Computed values

r2SCAN meta-GGA predicts that BaYMg₁₇ intermetallic (space group R3m) has a computed VBM–CBM gap of 0.00 eV.
HSE06 hybrid DFT predicts that thallium barium manganese chloride (TlBa₂MnCl₈) (space group P1̄) has a computed VBM–CBM gap of 1.82 eV.
r2SCAN meta-GGA predicts that Ba₈Ag₂Ga intermetallic (space group C2/m) has a computed VBM–CBM gap of 0.00 eV.
HSE06 hybrid DFT predicts that Cu3Fe4CmO12 (space group Im-3) has a computed VBM–CBM gap of 2.08 eV.
HSE06 hybrid DFT predicts that SnGe₂TeSe₂ (space group Cmc2₁) has a computed VBM–CBM gap of 0.78 eV.
HSE06 hybrid DFT predicts that C₁₂H₁₆F₆N₂O₄V₂ (space group P1̄) has a computed VBM–CBM gap of 2.95 eV.
r2SCAN meta-GGA predicts that RuIrPd₂ intermetallic (space group R3m) has a computed VBM–CBM gap of 0.00 eV.
HSE06 hybrid DFT predicts that Fr₂Rb₂OAt₂ (space group I4/mmm) has a computed VBM–CBM gap of 1.78 eV.
HSE06 hybrid DFT gives Mn2ZrTaO8 (space group Cmmm) a computed VBM–CBM gap of 0.00 eV.
r2SCAN meta-GGA predicts that Ti₂CuGa₂ intermetallic (space group P4/mbm) has a computed VBM–CBM gap of 0.00 eV.
HSE06 hybrid DFT predicts that C₆H₂₀Cl₂N₄O₄S (space group C2/c) has a computed VBM–CBM gap of 5.75 eV.
r2SCAN meta-GGA predicts that Sc₅AuGa₂ intermetallic (space group I4/mcm) has a computed VBM–CBM gap of 0.00 eV.
HSE06 hybrid DFT gives Mg₃(BO₃)₂ (space group Pnnm) a computed VBM–CBM gap of 7.27 eV.
HSE06 hybrid DFT predicts that lithium barium neptunium selenide (LiBaNpSe₃) (space group Cmcm) has a computed VBM–CBM gap of 1.30 eV.
HSE06 hybrid DFT predicts that manganese vanadium bromide (MnVBr₄) (space group P2/m) has a computed VBM–CBM gap of 3.92 eV.
HSE06 hybrid DFT predicts that Cs3In2PuBr9 (space group C2/m) has a computed VBM–CBM gap of 0.00 eV.